Computed values

- h-BN (P63/mmc), interstitial Pt, in the growth that favours it most, with chemical potentials relative to the elements of 0 eV for Pt: r2SCAN+rVV10 with HSE06 band edges (remark: a lower state may be missing; an unsure finite-size correction; not checked against measurements) formation energy with Fermi level at valence band top (charge +2) 2.56 eV